Simulation summary

trigonal FeNiAgF₆ [P-31c, No. 163] | r2SCAN+U | n(Ag 4d) per atom summed over filled states 9.9 | VBM-referenced center of mass of the occupied Ag 4d partial DOS -0.61 eV | n(Ni 3d) per atom summed over filled states 8.1 | VBM-referenced center of mass of the occupied Ni 3d partial DOS -3.03 eV | n(Fe 3d) per atom summed over filled states 5.5 | VBM-referenced center of mass of the occupied Fe 3d partial DOS -7.01 eV
hexagonal CuGdO₂ [P6₃/mmc, No. 194] | r2SCAN | n(Gd 5d) per atom summed over filled states 1.2 | VBM-referenced center of mass of the occupied Gd 5d partial DOS -3.60 eV | n(Gd 4f) per atom summed over filled states 7.1 | VBM-referenced center of mass of the occupied Gd 4f partial DOS -3.29 eV | n(Cu 3d) per atom summed over filled states 9.6 | VBM-referenced center of mass of the occupied Cu 3d partial DOS -0.98 eV